Computed values

| crystal | symmetry | theory | result |
|---|---|---|---|
| LiSe | P6<sub>3</sub>/mmc, No. 194 | hybrid DFT (HSE06) | average volume per atom 19 Å³/atom |
| CIN | R3m, No. 160 | r²SCAN+D3(BJ)+SOC | hole effective mass (harmonic mean over directions) 1.547 m₀ |